Simulation summary

We ran PBE on the (110) surface of NiFe$_{2}$Ru (P4/mmm) (6.3 Å thick film) and found that its work function is 4.8 eV.